First-principles data

Compound & Space group & Case & Method & Computed E$_{g}$ [eV] & measured \\
\hline
triclinic ordered In$_{0.5}$Al$_{0.5}$Se & P$\bar{1}$ & cell parameters taken from InAlS$_{2}$ & HSE06 & 0.00 & - \\
Nb3Pd & Cmmm & - & rev-vdW-DF2 & 0.00 & - \\
VPd3Cu2 & P4/mmm & - & HSE06 & 0.00 & - \\
monoclinic calcium metaphosphate & C2/m & - & HSE06 & 7.22 & - \\
tetragonal Nb$_{4}$SSe$_{3}$Ti$_{4}$ & I4mm & - & vdW-DF-cx & 0.00 & - \\
orthorhombic GaN$_{4}$ScY$_{2}$ & Pmmm & - & DD-r²SCANH & 1.54 & - \\
MgCd3S2Te2 & Pm & - & optB88-vdW & 0.56 & - \\
CuGaSe2 & P-4m2 & - & GW (G0W0 from r²SCAN) & 0.51 & CuGaSe2 (chalcopyrite, I-42d): band gap 1.67 eV (direct) \\
TlCl & Cmcm & - & HSE06@PBE & 2.91 & TlCl (cubic, Pm-3m): band gap 3.2 eV \\
Sn7Ge3PbSi & P3m1 & at 4.5 GPa & HSE06 & 0.00 & - \\
monoclinic CGe$_{3}$Si$_{2}$Sn$_{2}$ & Cm & - & LAK & 0.00 & - \\
monoclinic Hf$_{2}$SSe$_{5}$Sn & Cm & ε = +3% along [010], all other strain components zero & r²SCAN+D3(BJ) & 0.23 & - \\
Ba2SbBr & R-3m & - & HSE06 & 1.55 & - \\
hexagonal AlMoTi & P6$_{3}$/mmc & - & PBEsol & 0.00 & - \\
zinc-blende cadmium telluride & F$\bar{4}$3m & uniaxial [111] strain of +1% & DD-RSH-CAM & 1.52 & unstrained CdTe (β, F-43m): band gap 1.44 eV (300 K) \\
tetragonal P$_{3}$Rb & I4/mcm & - & DD-PBE0 & 2.45 & - \\